According to transition-state theory on r²SCAN+rVV10, the reaction RuO4 → RuO3* + O* at a full inhibitor layer of benzaldehyde (bound by benzaldehyde → benzaldehyde*; 2.2 per nm²), less one molecule per cell, on bare TiN(100) slab (lateral cell area 1.78 nm², under 10 Pa of gas) (remark: not checked against measurements; from a constrained structure, not a true saddle; its electronic state is in doubt; other bonds change too; with estimated vibrations) has a log10(k_−1/s⁻¹) for the reverse step at 250 °C of -2.7. At the transition-state theory on optB88-vdW//r²SCAN+rVV10 level, the reaction Ru(dmpd)2 → C14H21Ru* + H* (by C-H scission; Ru(dmpd)2 = bis(2,4-dimethylpentadienyl)ruthenium) at a full inhibitor layer of butanethiol (bound by BuSH → C4H9S* + ½ H2; 6.1 per nm²), less one molecule per cell, on bare Cu(111) surface (lateral cell area 1.48 nm², under 10 Pa of gas) (remark: not checked against measurements; a higher saddle may lie on the way; a product has no bond to the surface, and might desorb; a surface atom is drawn up, over an unknown barrier; an unconfirmed saddle; with estimated vibrations) shows a log10(k_−1/s⁻¹) for the reverse step at 250 °C of -1.2. At the transition-state theory on r²SCAN+rVV10 level, the reaction O-H* + MoCl5 → O-MoCl4* + HCl on amorphous Si2N2O slab bearing NH2 (1.7 nm⁻²), OH (3.4 nm⁻²) and NH (3.4 nm⁻²) (lateral cell area 1.18 nm², under 10 Pa of gas) (remark: this method missed its lab check on sticking probabilities; its edge-sharing tetrahedra may be unusually reactive; one patch of a glass that a learned potential made; the products lie above the transition state; the saddle may be that of another motion; the slab has a lower form) shows a log10(k_−1/s⁻¹) for the reverse step at 250 °C of 10.6 and a log10 of the reaction probability per surface collision at 250 °C of 0.0. According to transition-state theory on rev-vdW-DF2//r²SCAN+rVV10, the reaction MoF6 → MoF5* + F* on monoclinic HfO2(001) after amination to coverages of 3.8 nm⁻² bridging NH2 and 3.8 nm⁻² bridging OH (lateral cell area 1.06 nm², under 10 Pa of gas) (remark: this method missed its lab check on sticking probabilities; other bonds change too; the slab has a lower form) has a log10(k_−1/s⁻¹) for the reverse step at 250 °C of 2.2. According to transition-state theory on r²SCAN+rVV10, the reaction MoO2Cl2 → MoO2Cl* + Cl* at a full inhibitor layer of (dimethylamino)trimethylsilane (bound by SiMe3(NMe2) → SiC5H14N* + ½ H2; 1.9 per nm²) on bare cubic TaN(100), distorted (1.54 nm² cell, gas at 10 Pa) (remark: not checked against measurements; an unconfirmed saddle; its electronic state is in doubt; the ideal slab's distortion is peculiar to this cell; with estimated vibrations) has a log10(k_−1/s⁻¹) for the reverse step at 400 °C of 10.1 and a base-10 logarithm of the per-site forward rate in s⁻¹ at 400 °C, assuming no reverse reaction of 4.2. At the transition-state theory on HSE06-D3(BJ)//r²SCAN+rVV10 level, the reaction O-H* + ZnEt2 → O-ZnEt* + C2H6 (ZnEt2 = diethylzinc) at a full inhibitor layer of aniline (bound by aniline + OH* → C6H6N* + H2O; 4.5 per nm²), less one molecule per cell, on a-Al2O3 slab with 7.2 surface OH per nm² (lateral cell area 1.11 nm², under 10 Pa of gas) (remark: not checked against measurements; one patch of a glass that a learned potential made; the slab has a lower form; with estimated vibrations) shows a log10(k_−1/s⁻¹) for the reverse step at 250 °C of -3.5 and a log10 of the reaction probability per surface collision at 250 °C of -8.9. According to transition-state theory on r²SCAN+rVV10, the reaction C5H4N* + H2O → pyridine + OH* at a full inhibitor layer of pyridine (bound by pyridine → C5H4N* + H*; 3.8 per nm²) on bare C54-TiSi2(001) (1.57 nm² cell, gas at 10 Pa) (remark: this method missed its lab check on layers' densities and losses; other bonds change too; the slab has a lower form) has a log10(k_−1/s⁻¹) for the reverse step at 250 °C of -5.0, an E_a,des of the gaseous product at 250 °C (Arrhenius) of 1.38 eV, a log10(ν_des / s⁻¹) of the gaseous product at 250 °C of 17.1 and a lg(k_des/s⁻¹) for gaseous product desorption, T = 250 °C of 3.8. At the transition-state theory on optB88-vdW//r²SCAN+rVV10 level, the reaction C4H9S* → C4H9* + S* at a full inhibitor layer of butanethiol (bound by BuSH → C4H9S* + ½ H2; 5.9 per nm²) on bare Mo(110) surface (1.54 nm² of surface per supercell) (remark: r2SCAN+rVV10 missed its lab check on layers' densities and losses; a structure isn't fully relaxed; the products may lie far above their lowest places; with estimated vibrations) shows a log10(k_−1/s⁻¹) for the reverse step at 250 °C of 4.2. According to transition-state theory on rev-vdW-DF2//r²SCAN+rVV10, the reaction Si2Cl6 → Si(SiCl3)Cl2* + Cl* at a full inhibitor layer of butanethiol (bound by BuSH → C4H9S* + ½ H2; 6.1 per nm²), less one molecule per cell, on bare W(110) surface (lateral cell area 1.48 nm², under 10 Pa of gas) (remark: not checked against measurements; from a constrained structure, not a true saddle; other bonds change too; the reference layer relaxed to a lower form; the top may be a constrained point on the way into the layer; with estimated vibrations) has a log10(k_−1/s⁻¹) for the reverse step at 400 °C of 7.4. At the transition-state theory on optB88-vdW//r²SCAN+rVV10 level, the reaction MoCl5 → MoCl4* + Cl* on bare Ru(10-10) (0.92 nm² cell, gas at 10 Pa) (remark: r2SCAN+rVV10 missed its lab check on sticking probabilities; r2SCAN+rVV10's magnetism here may be an artefact) shows a log10(k_−1/s⁻¹) for the reverse step at 250 °C of 4.9. According to transition-state theory on r²SCAN+rVV10, the reaction Mo(PhEt)(PhEt·H)* + H2 → MoH(PhEt)(PhEt·H)* + H* (with that H on an atom that held the fragment) on β-Si3N4(0001) with 6.0 OH and 6.0 NH per nm², carrying the product of O-H* + Mo(PhEt)2 → O-Mo(PhEt)(PhEt·H)* (lateral cell area 1.50 nm², under 10 Pa of gas) (remark: not checked against measurements; a lower path may exist; a product has no bond to the surface, and might desorb; other bonds change too; the reference surface relaxed to a lower form; the slab has a lower form; the surface rearranged as it relaxed) has a log10(k_−1/s⁻¹) for the reverse step at 250 °C of 0.2. According to transition-state theory on r²SCAN+rVV10, the reaction C4H9S* → C4H9* + S* at a full inhibitor layer of butanethiol (bound by BuSH → C4H9S* + ½ H2; 6.5 per nm²) on bare NiAl(110) slab (0.92 nm² of surface per supercell) (remark: this method missed its lab check on layers' densities and losses; the products may lie far above their lowest places; with estimated vibrations) has a log10(k_−1/s⁻¹) for the reverse step at 250 °C of 9.6.